{"compound": "monoclinic HfO2", "system": "point defect Ag_Hf, charge +1, atom: O with 3 Hf at 2.06 to 2.12 Å, 2.8 Å from the defect", "method": "r2SCAN ΔSCF", "remark": "such values missed their lab check", "O 1s core-level shift relative to the same site in the perfect crystal [eV]": -0.51, "O 1s core-level binding energy shift relative to the average over O sites in the perfect crystal [eV]": -0.27, "initial-state contribution to the O 1s core-level shift relative to the same site in the perfect crystal [eV]": -0.45, "ΔE_B(O 1s) due to final-state effects (vs. the same site in the pristine host) [eV]": -0.06}
{"compound": "monoclinic ZrO2", "space_group": "P21/c", "system": "Si on Zr's site next to interstitial O, charge +1, spin 1/2, about C1 symmetry, nucleus: Si with 6 O at 1.73 to 1.87 Å, part of the defect, 1.85 Å from the atom with the most spin", "method": "r2SCAN on HSE06 geometries", "remark": "the isotropic part lacks core polarization", "isotropic part of the ²⁹Si hyperfine tensor [MHz]": 18.6, "A_dip(²⁹Si) (A∥ = A_iso + 2A_dip) [MHz]": -0.26}
{"compound": "reaction Ti(CH3)2Cp2* + H* → Ti(CH3)Cp2* + CH4* on Si/Ti-terminated Ti5Si3(0001)", "method": "rev-vdW-DF2", "remark": "this method missed its lab check; the program warned about an electronic state", "activation energy relative to the separately adsorbed reactants [eV]": 2.34}
{"compound": "bare TiN(100) facet", "system": "reaction SiHCl3 → SiHCl2* + Cl* (dissociative adsorption), 1.16 nm² cell", "method": "rev-vdW-DF2//r2SCAN+rVV10", "remark": "not checked against measurements", "ΔE_ads before reaction (negative if bound) [eV]": -1.67, "overall reaction energy, from the separated reactants to the product [eV]": -1.53, "E_rxn at the most stable site found (product vs. separated reactants) [eV]": -2.17}
{"compound": "Al2O3 on Al0.25Ga0.75N(0001)", "system": "Al atom (bonded to 3 N at 1.87 to 1.88 Å and 1 S at 2.25 Å; bonded to the added S; 1.7 Å into the Al0.25Ga0.75N from the interface at the N face (000-1) of Al0.25Ga0.75N) at an N dangling bond (backed by three Al) with S in place of the N (charge 0; 0.7 Å into the Al0.25Ga0.75N from the interface at the N face (000-1) of Al0.25Ga0.75N) in a stack", "method": "PBEsol ΔSCF on HSE06 geometries", "remark": "atoms' shifts narrowly missed their lab check; one small model of the interface; the glass has partly ordered; the frozen core made Al's shifts 12% off in test molecules", "E_B(Al 2p, with defect) − E_B(Al 2p, same atom without defect) [eV]": -0.03, "Al 2p initial-state shift referenced to the same atom without the defect [eV]": 0.09, "final-state term of ΔE_B(Al 2p) relative to the same atom in the defect-free model [eV]": -0.12}
{"compound": "cubic C1 Zr1", "space_group": "Fm-3m", "system": "point defect B_i, most stable site, B next to 3 C and 1 Zr, B taken from B2H6 with release of H2", "method": "PBEsol on rescaled r2SCAN geometries", "remark": "not checked against measurements", "solution energy without ZPE correction [eV]": 2.43, "solution energy E_sol with r²SCAN ZPE [eV]": 2.12}
{"compound": "alpha-Al2O3", "space_group": "R-3c", "system": "C_O–Zn_Al center, charge +2, spin 1/2, about C1 symmetry, nucleus: Zn with 3 O at 1.85 to 2.13 Å and 1 C at 2.11 Å, part of the defect, 2.11 Å from the atom with the most spin", "method": "HSE", "remark": "the isotropic part lacks core polarization", "a_iso(⁶⁷Zn) [MHz]": 48.0, "axial component (A∥ − A_iso)/2 of the ⁶⁷Zn hyperfine tensor [MHz]": 4.90}
{"compound": "(001)-oriented anatase TiO2 after surface hydroxylation (4.7 × 10¹⁴ terminal OH groups/cm²)", "system": "N atom (bonded to C and N, and to Ti of the surface) of intact adsorbed 1,2,4-triazole, coverage 0.78 per nm²", "method": "r2SCAN ΔSCF on r2SCAN+rVV10 geometries", "remark": "the real surface's full reconstruction is left out", "N 1s BE (vs. E_vac of the adsorbate-free surface, one-point calibration to experiment) [eV]": 405.76}
{"compound": "rhombohedral ordered PbZr0.5Ti0.5O3", "space_group": "R3m", "system": "point defect Mn_Zr", "method": "r²SCAN", "nearest-neighbour Mn–O distance, charge state -1 [Å]": 1.90, "off-center distance of the Mn dopant, charge state -1 [Å]": 0.18, "nearest-neighbour Mn–O distance, charge state -2 [Å]": 2.04, "off-center distance of the Mn dopant, charge state -2 [Å]": 0.14}
{"compound": "wurtzite AlN", "space_group": "P63mc", "system": "Zr on Al's site next to interstitial H, charge 0, Cs symmetry, local vibrational mode: the 3rd highest of 3", "method": "r²SCAN", "H→D isotope shift of the defect's harmonic vibrational frequency [cm-1]": -337.4, "harmonic H/D frequency ratio with the defect's H replaced by D": 1.357}
{"compound": "aqueous Hf-O scission with HF as the etching species (Hf(OH)3-OHf(OH)3 cluster for HfO2)", "system": "6 further explicit waters, etchant at 1 mol/L, a path on which the metal first binds the new group", "method": "r2SCAN-D4/SMD//B3LYP-D4", "remark": "this method missed its lab check; includes the metal's uptake of water; the metal may hold too few waters; forms with a further bridge, which can be much lower, were left out", "ΔG(separated reactants → reactant complex) at 25 °C [kJ/mol]": -124.6, "relative Gibbs energy of TS1 (Hf-F formation, 25 °C, separated reactants taken as zero) [kJ/mol]": -97.7, "Gibbs free energy of the intermediate (bond intact, new non-water ligand on the metal) relative to the separated reactants at 25 °C [kJ/mol]": -159.6, "ΔG‡(TS2) with respect to the separated reactants for Hf–O bond scission at 25 °C [kJ/mol]": -107.5, "free energy of the product complex with respect to the isolated reactants at 25 °C [kJ/mol]": -145.5}
{"compound": "zinc-blende GaAs", "system": "point defect Ir_Ga, net spin 1 μB at charge +1 and 2 μB at charge 0", "method": "HISS", "remark": "the spin is unsure; such values missed their lab check", "vertical emission energy for recombination of a conduction band electron with the defect in charge state +1 [eV]": 1.01, "vertical electron photoionization energy of the defect in charge state 0 [eV]": 1.35, "E_em for hole capture at q = 0 (vertical, if radiative) [eV]": 0.37, "vertical photoionization energy for hole emission from charge state +1 [eV]": 0.71}
{"compound": "Si on Hf's site near the interface of monoclinic HfO2(001) on amorphous SiO2", "system": "1.3 Å into the monoclinic HfO2 from interface 1, at a site bonded to 7 O", "method": "HSE", "remark": "one site in one model; a metastable level; this method missed its lab check", "trap energy above the monoclinic HfO2 valence band, +1/0 transition [eV]": 0.98, "thermodynamic transition level (+1/0) below the monoclinic HfO2 CBM [eV]": 4.70, "+1/0 trap level above the valence band edge of amorphous SiO2 [eV]": 1.52, "(+1/0) charge transition level below the CBM of amorphous SiO2 [eV]": 5.95, "trap energy above the monoclinic HfO2 valence band, 0/-1 transition [eV]": 5.46, "thermodynamic transition level (0/-1) below the monoclinic HfO2 CBM [eV]": 0.22}
{"compound": "α-Ga2O3 (R-3c) with F on 4.17% of the O sites (2.6×10²¹ cm⁻³)", "system": "periodic array of neutral dopants, at the undoped r2SCAN lattice, no spin-orbit coupling", "method": "LAK on r2SCAN geometries", "remark": "the same calculation in HSE06 missed its lab check", "calculated bandgap shift upon doping, measured between the host-like band edges [eV]": -0.130}
{"compound": "amorphous InGaZnO_x (In/Ga/Zn molar ratio 2/3/1)", "system": "Ga atom (bonded to 4 O; 3.70 Å from the defect) at an O vacancy holding two H (charge 0; as two H on metals; the missing O was bonded to 1 In and 2 Ga; nearest metals Ga at 1.8 Å, In at 2.2 Å, Ga at 2.4 Å, Ga at 3.4 Å and Ga at 3.8 Å)", "method": "LAK on r2SCAN geometries", "remark": "such values missed their lab check; a learned potential made the glass", "⁷¹Ga quadrupolar coupling constant C_Q [MHz]": 16.0}
{"compound": "Ni(CH2CHCH2)2_ad → Ni(CH2CHCH2)_ad + CH2CHCH2_ad on H-precovered NiSi2(111) (Si-term., 7.8 H_ad/nm²)", "system": "1.15 nm² cell", "method": "r2SCAN+rVV10//rev-vdW-DF2", "remark": "the same calculation in rev-vdW-DF2 missed its lab check on clean surfaces' barriers; the layer rearranges into a higher form than its reference, and a lower one may exist", "intrinsic activation energy of the surface step, from the adsorbed reactant [eV]": 0.32}
{"compound": "TiO2 in the rutile structure with Ti partially replaced by Ga and Mo (2 and 1, respectively, in 16 formula units)", "system": "lowest arrangement found, stress-free, space group Cm, the ideal rutile cell's axes a ≤ b, single domain at 0 K and fixed strain", "method": "GGA-PBEsol", "remark": "the same calculation in r2SCAN+rVV10 missed its lab check; functionals disagree on whether it's polar; the cell is polar, so this may be a frozen ferroelectric's response; undoped rutile TiO2 comes out much too soft", "min. principal dielectric constant (static)": 275, "principal static dielectric constant ε_2 (ε_1 ≤ ε_2 ≤ ε_3)": 358, "ε_static (largest eigenvalue)": 362}
{"compound": "gaseous HfCpH3", "system": "name: (cyclopentadienyl)trihydridohafnium", "method": "G0W0@ωB97X-D3(BJ)//ωB97X-D3(BJ)", "remark": "not checked against measurements", "ionisation energy of occupied level 1, counted from the highest, degenerate levels grouped [eV]": 9.9, "ionisation energy of occupied level 2, counted from the highest, degenerate levels grouped [eV]": 10.1, "ionisation energy of occupied level 3, counted from the highest, degenerate levels grouped [eV]": 10.9, "ionisation energy of occupied level 4, counted from the highest, degenerate levels grouped [eV]": 13.8, "ionisation energy of occupied level 5, counted from the highest, degenerate levels grouped [eV]": 14.3, "ionisation energy of occupied level 6, counted from the highest, degenerate levels grouped [eV]": 14.5}
{"compound": "HfO2 on Si(001)", "system": "O atom (bonded to 2 Hf at 1.90 to 2.03 Å with an angle of 127°; 4.1 Å from the defect's centre; 2.4 Å into the amorphous HfO2 from the interface) at an O vacancy (charge +1; spin moment 1 μB; 3.2 Å into the amorphous HfO2 from the interface) in a stack", "method": "HSE06 ΔSCF", "remark": "atoms' shifts narrowly missed their lab check; one small model of the interface; the mean of any spin-split line; not converged with the cell's size", "E_B(O 1s, with defect) − E_B(O 1s, same atom without defect) [eV]": 0.58}
{"compound": "Si at the Σ11 STGB (boundary plane (332), tilt axis [1-10]) in fcc Cu", "system": "substituting for Cu, 0.83 solute atoms per nm²", "method": "PBEsol + Landauer transport", "remark": "the same calculation in r2SCAN missed its lab check on pure metals' clean boundaries; may not be converged", "change in specific resistance relative to the clean grain boundary [fΩ m²]": 0.017, "RA [fΩ m²]": 0.199, "mean electron reflectivity [%]": 18.2, "areal Landauer conductance [×10¹⁵ S/m²]": 0.9174}
{"compound": "ordered Hf0.5Zr0.5O2", "space_group": "Cmmm", "system": "point defect Cu_Hf", "method": "DD-RSH-CAM", "remark": "this charge state isn't settled", "nearest-neighbour Cu–O distance, charge state +1 [Å]": 1.93, "off-center distance of the Cu dopant, charge state +1 [Å]": 0.15, "nearest-neighbour Cu–O distance, charge state 0 [Å]": 1.95, "off-center distance of the Cu dopant, charge state 0 [Å]": 0.09, "nearest-neighbour Cu–O distance, charge state -2 [Å]": 2.09, "off-center distance of the Cu dopant, charge state -2 [Å]": 0.00}
{"compound": "a-InGaZnO4", "system": "Ga atom (bonded to 4 O; to 5 O without the defect; 2.36 Å from the defect) at an O vacancy (charge +2; the missing O was bonded to 2 In and 2 Ga; nearest metals In at 2.2 Å, Ga at 2.3 Å, Ga at 2.4 Å, In at 2.7 Å and Ga at 3.3 Å)", "method": "r²SCAN", "remark": "not checked against measurements; a learned potential made the glass; without the cell's charged background, about 0.2 eV higher per unit of positive charge; with the core hole its sign may differ", "initial-state Ga 1s core-level shift (CLS) from the mean Ga binding energy in the defect-free film [eV]": 0.39, "Ga 1s binding energy shift in the initial-state approximation, relative to the same atom without the defect [eV]": 0.29}
{"compound": "beta-Ga2O3", "space_group": "C2/m", "system": "S on O's site next to a vacancy of Ga, on the Ga site with 4 O neighbours at a mean 1.84 Å and the O site with 3 Ga neighbours at a mean 1.87 Å, net spin 1 μB at charge 0 and 0 μB at charge -1", "method": "DD-r2SCAN", "remark": "the same atoms are lower as another defect; the host also self-traps holes; such barriers missed their lab check, and real ones can be far lower", "non-radiative hole-capture barrier by Marcus theory, starting from charge state -1 [eV]": 1.01}
{"compound": "substitutional Zn at the Zr site 4.3 Å below the Si-terminated ZrSi2(021) surface", "system": "axes c < a < b", "method": "rev-vdW-DF2", "remark": "this method missed its lab check on pure metals; not fully relaxed", "substitution energy of Zn for Zr relative to bulk Zn and bulk Zr [eV]": 4.37, "segregation energy ΔE_seg referenced to a like site 4.6 Å beneath the surface (negative values favour this site) [eV]": 0.36}